Calculated properties

According to r²SCAN+U, YBi2SbO6 in P2/c (remark: with spin-orbit coupling) has an energy above the convex hull of competing phases of 51 meV per atom.
According to r²SCAN, triclinic Ir6Pt2B8IBr2 in P-1, no. 2 has an energy above the convex hull of competing phases of 43 meV per atom.
At the r²SCAN level, orthorhombic TiPt2 in Immm, no. 71 shows an energy above the convex hull of competing phases of 43 meV per atom and a density of states at the Fermi level of 0.57 per eV per atom.
According to r²SCAN, Pt2GeAsSe2 in P21 (remark: with spin-orbit coupling) has an energy above the convex hull of competing phases of 57 meV per atom.
At the r²SCAN+rVV10 level, orthorhombic B3AsO6 in P212121, no. 19 shows an energy above the convex hull of competing phases of 55 meV per atom.
According to r²SCAN, tetragonal V4Ir in I4/m, no. 87 (remark: with spin-orbit coupling) has an energy above the convex hull of competing phases of 41 meV per atom.
At the r²SCAN level, orthorhombic InAl2Sb3 in Cmc21, no. 36 shows an energy above the convex hull of competing phases of 13 meV per atom.
At the r²SCAN level, cubic CaPbCu6Al8O24 in Pm-3, no. 200 shows an energy above the convex hull of competing phases of 35 meV per atom.
At the r²SCAN level, trigonal Li3Ti3Mo4Si4N16 in P3m1, no. 156 shows an energy above the convex hull of competing phases of 32 meV per atom, a crystal binding energy relative to isolated atoms of 5.71 eV atom⁻¹ and a density of states at the Fermi level of 0.06 per eV per atom.
At the r²SCAN level, monoclinic Sc3C2 in C2/m, no. 12 shows an energy above the convex hull of competing phases of 37 meV per atom, a crystal binding energy relative to isolated atoms of 6.05 eV atom⁻¹ and a density of states at the Fermi level of 0.17 per eV per atom.
According to HSE, triclinic BaMg3Ga2Ge2O10Cl2 in P-1, no. 2 has an energy above the convex hull of competing phases of 30 meV per atom.
At the r²SCAN level, tetragonal Li2SnBr6 in P42/mnm, no. 136 shows an energy above the convex hull of competing phases of 55 meV per atom.
At the r²SCANh level, monoclinic AgBi23Al8O48 in Pm, no. 6 (remark: with spin-orbit coupling) shows an energy above the convex hull of competing phases of 116 meV per atom.
According to r²SCAN+rVV10, tetragonal KIr2Sb2 in I4/mmm, no. 139 (remark: with spin-orbit coupling) has an energy above the convex hull of competing phases of 58 meV per atom.
At the r²SCAN level, monoclinic Mg2As2O7 (magnesium diarsenate) in C2, no. 5 shows an energy above the convex hull of competing phases of -5 meV per atom.
According to r²SCAN+rVV10, orthorhombic BaPbS2 in Amm2, no. 38 has an energy above the convex hull of competing phases of 17 meV per atom.